Simulation summary

## tetragonal SrNi4Cu8 [I4/mmm]
DFT (r2SCAN) results
net magnetization: 0.00 Bohr magnetons per atom

## orthorhombic BaZn2Sb2 [Pnma]
r2SCAN+rVV10 results
bulk modulus: 48 GPa

## monoclinic SrTeO3 [P21/m]
hybrid DFT (HSE06) results
formation energy from the elements: -1.92 eV/atom

## tetragonal Ca2Ta8O11 [I4/mmm]
DFT (r2SCAN) results
V/N: 12.9 Å3/atom

## Mg2ZrSn [P4/nmm]
DFT (r2SCAN) results
calculated band gap E_g: 0.00 eV

## rhombohedral Ba3Pt8Tl [R3m]
DFT-PBEsol results
formation energy from the elements: -0.64 eV/atom

## monoclinic Ba2Zr3S8 (31-1) [C2/m]
r2SCAN+rVV10 results
γ_surf: 0.48 J/m^2

## orthorhombic ordered Hg0.25Zn0.75Se (100) [Pmn21]
DFT (r2SCAN) results
γ_surf: 0.30 J/m^2

## monoclinic Lu6CuIn5O18 [Cm]
r2SCANh results
V/N: 13.1 Å3/atom

## monoclinic ScSe2 [C2/m], interstitial Zn (Zn(i))
a hydrogen-like model (on r2SCAN's band mass) results
remark: a hydrogen-like estimate
ionization energy of the deepest defect level, measured from the nearer band edge: 0.09 eV

## trigonal FeGa2F9 (01-12) [P-3c1]
r2SCAN+rVV10 results
remark: edges about 0.4 eV higher on a face of like energy
ionisation energy I at the semilocal level: 10.63 eV
E_vac − E_CBM (semilocal DFT): 7.66 eV

## Li12Mo5O17 [P-1]
DFT (r2SCAN) results
G: 74 GPa
Young's modulus: 180 GPa

## orthorhombic Si2Se [Pmmn]
r2SCAN+D4 results
V/N: 22.2 Å3/atom

## orthorhombic Hf2CuSi4 (150) [Cmcm]
DFT (r2SCAN) results
work function φ: 4.61 eV

## TiCoSi [Pnma]
DFT (r2SCAN) results
net magnetization: 0.28 Bohr magnetons per atom

## BaLaCuTe3 [Pnma]
r2SCAN+rVV10 results
ionisation energy of a hydrogen-like donor: 48.1 meV
effective Bohr radius of a hydrogenic donor: 10.5 Å
static dielectric constant for point-charge screening: 14.4